Calculations on the neutral Zn vacancy in Pt5ZnAl2 (space group Cmmm) (calculated in a cell of 32 atoms) with DFT-r2SCAN yield an average outward displacement of the defect's nearest neighbors of -0.053 angstrom and a greatest distance moved by any host atom of 0.079 angstrom.